DFT results

Task: estimate the SevenNet-0 (machine-learned potential) result for inverse Heusler Mn2CoGe (F-43m) (-2.25% biaxial strain in the (001) plane).
Answer: atomic volume 11.7 A^3/atom